DFT results

tetragonal AuI (gold(I) iodide) (P4$_2$/ncm, no. 138), Te-for-I substitution (Te$_{\mathrm{I}}$), under +3% of biaxial strain in the (001) plane, 12.5% Te
functional: PBE+D3(BJ)
unit cell dimension a: 4.398 Å
c-axis length: 13.33 Å
average bond length at the dopant site (2 nearest neighbors): 2.565 Å
relative change in mean atomic volume: -1.098 %

tetragonal ordered Ta$_{0.5}$Nb$_{0.5}$C (P4/mmm, no. 123)
functional: DFT (LDA)
unit cell dimension a: 3.134 Å
c-axis length: 4.416 Å

monoclinic Hf$_4$CN$_3$ (C2/m, no. 12)
functional: DFT (r2SCAN)
unit cell dimension a: 10.65 Å
lattice parameter b: 3.212 Å
c-axis length: 5.566 Å
density: 13.59 g/cm^3
average nearest-neighbour interatomic distance: 2.255 Å
lattice parameter β (conventional cell): 99.96 °

orthorhombic Ta$_2$W$_2$CN$_3$ (Cmm2, no. 35), Hf-for-W substitution (Hf$_{\mathrm{W}}$), 1 in 8
functional: DFT (LDA)
unit cell dimension a: 5.661 Å
lattice parameter b: 5.808 Å
c-axis length: 5.020 Å
average bond length at the dopant site (6 nearest neighbors): 2.226 Å
relative change in mean atomic volume: 0.832 %